DFT results

| Crystal | Case | Functional | Remark | Result |
|---|---|---|---|---|
| reaction Mo(CH3C(CH2)(CH3)N)((CH3)3CN)* → Mo((CH3)3CN)* + CH3C(CH2)(CH3)N* on Si-terminated Mo5Si3(110) | - | optB88-vdW//rev-vdW-DF2 | the same calculation in rev-vdW-DF2 missed its lab check | activation energy (E_a) relative to the adsorbed reactant state 1.14 eV |
| SnS-type SnSiSeTe monolayer in which Si and Se sit on the upper side and Sn and Te on the lower side | relaxed from a polar start | LDA | not checked against measurements; another form is lower than the polar one | lattice constant along the armchair (AC) axis 4.554 angstrom; lattice constant along the zigzag direction 4.057 angstrom; separation of the two outermost atomic planes 2.71 angstrom; in-plane polar displacement of the cations along the armchair (AC) direction 0.421 angstrom; electrostatic potential difference (top vacuum minus bottom vacuum) -0.625 V |